{"formula": "gaseous MoCl4(thf)2", "case": "name: tetrachlorobis(tetrahydrofuran)molybdenum", "xc": "binary-encounter-Bethe (BEB) theory on G0W0 levels//ωB97X-D3(BJ)", "remark": "not checked against measurements", "total electron-impact ionization cross section Q_ion(8 eV) [Å²]": 0.00809, "total electron-impact ionization cross section Q_ion(10 eV) [Å²]": 0.430, "total electron-impact ionization cross section Q_ion(12 eV) [Å²]": 2.72, "total electron-impact ionization cross section Q_ion(15 eV) [Å²]": 8.47, "total electron-impact ionization cross section Q_ion(20 eV) [Å²]": 18.7, "total electron-impact ionization cross section Q_ion(30 eV) [Å²]": 33.1}
{"formula": "amorphous 5:1:6 indium-gallium-zinc oxide", "case": "In atom (bonded to 5 O at 2.07 to 2.14 Å), defect-free, quenched sample 5", "xc": "DFT-r2SCAN", "remark": "such values missed their lab check, which had only other elements; a learned potential made the glass", "quadrupole coupling constant C_Q of ¹¹⁵In [MHz]": 160, "asymmetry parameter η of the electric field gradient tensor": 0.86}
{"formula": "amorphous silicon oxycarbide with 9% C and no H (modelled as Si42C10O64)", "case": "reaction Si-C + H2S → Si-SH + H-C of one molecule with one Si-C bond, at one 1.88 Å bond picked as typical, with the attacked Si bonded to 2 O and 2 C, and the leaving C to 4 Si at angles of 87°, 109° and 139° to the bond", "xc": "r2SCAN on r2SCAN+rVV10 geometries", "remark": "not checked against measurements; the glass is a bond-switching model", "encounter complex energy relative to the infinitely separated molecule and glass [eV]": -0.17}
{"formula": "amorphous InGaZnO4 with a low mass density of 5.24 g cm⁻³", "case": "O atom (neighbours Ga at 1.83 Å (which has 4 O), In at 2.15 Å (5 O), In at 2.18 Å (5 O)), defect-free, quenched sample 5, 1 eV broadening, energy scale calibrated to ZnO's measured peak", "xc": "r2SCAN with half a core hole", "remark": "such values missed their lab check; a learned potential made the glass", "O K-edge XANES onset energy at σ = 0.25 Mb [eV]": 531.69, "O K-edge XAS centroid (528–548 eV) [eV]": 538.49, "1st peak energy in O K-XANES (of 3 peaks) [eV]": 533.4, "O K-edge absorption peak energy (2nd of 3 peaks) [eV]": 535.5, "O K-edge XANES peak position (peak 3 of 3) [eV]": 541.0}
{"formula": "a-Ga2O3", "case": "O atom (bonded to 3 Ga at 1.83 to 1.91 Å) (the 3rd highest in coupling of 5 such), defect-free, quenched sample 5", "xc": "HSE06 on r2SCAN geometries", "remark": "such values missed their lab check; a learned potential made the glass", "¹⁷O quadrupole coupling C_Q (eQV_zz/h) [MHz]": 6.17}
{"formula": "reconstructed clean β-Si3N4(0001)", "case": "one impact of a neutral 50 eV Ar atom, incident along the normal, on a line that passes 0.67 Å from N 0.5 Å below the top and 1.64 Å from Si 0.9 Å below the top, slab at 0 K, at the moment of the greatest force on the projectile", "xc": "r2SCAN+rVV10 on r2SCAN geometries", "remark": "not checked against measurements; one trajectory, not a mean", "P.E. w.r.t. the resting slab and a non-interacting projectile [eV]": 9.68}
{"formula": "chlorinated rutile TiO2(110), with 2.6 terminal Cl and 2.6 bridging Cl per nm²", "case": "C atom (bonded to H and 2 O) of intact adsorbed HCOOH, coverage 0.87 per nm²", "xc": "HSE06 ΔSCF on r2SCAN+rVV10 geometries", "remark": "its lab check passed, but had no case like this; less sure, as electrons probably drifted into a level that the hole pulls down", "C 1s binding energy (referenced to the vacuum level of the adsorbate-free surface, calibrated to one measured line) [eV]": 295.86}
{"formula": "otherwise bare InSb(110)", "case": "reaction CH3* + H* → CH4(g) (recombinative desorption) at two top atoms that face each other across a trough (In-CH3 and Sb-H), 1.80 nm² cell", "xc": "rev-vdW-DF2//r2SCAN+rVV10", "remark": "not checked against measurements", "reaction energy to the separated products [eV]": -1.08, "reaction energy to the adsorbed products, before desorption [eV]": -1.22, "energy needed to release the adsorbed product into the gas phase [eV]": 0.14}